Calculated properties

Zr3WN6 (Cmc21)
functional: r2SCAN shifted to the HSE06 gap
long-wavelength index of refraction: 2.86
high-frequency dielectric constant: 8.20
refractive index n (λ = 589 nm): 3.07
Δn (long-wavelength limit): 0.156
Δn at 589 nm: 0.203
Abbe number (νd): 11

Cl6 Pa1 Pb1 (C2/m)
functional: r2SCAN+rVV10 shifted to the HSE06 gap
long-wavelength index of refraction: 1.81
high-frequency dielectric constant: 3.27
refractive index n (λ = 589 nm): 1.84
Δn (long-wavelength limit): 0.085
Δn at 589 nm: 0.093
Abbe number (νd): 36